DFT results

crystal  space group  system  method  result
PtAgIrAu₃  #99  -  LDA  D_calc 19.02 g/cm^3; average nearest-neighbour interatomic distance 2.744 Å; lattice parameter a 2.778 Å; cell parameter along the c axis 12.29 Å; mean interatomic distance between silver and its 12 nearest neighbouring atoms 2.823 Å; mean interatomic distance between iridium and its 12 nearest neighbouring atoms 2.759 Å
VGeO₄(100) surface  #65  12.7 Å slab  MACE-MPA-0 (machine-learned potential)  E_surf 0.67 J/m²